## GaSbO4 [Cmmm]
LDA results
magnetic moment per atom: 0.00 μB/atom

## Ti8CN2 [C2/m]
r²SCAN results
G: 89 GPa
Young's modulus E: 227 GPa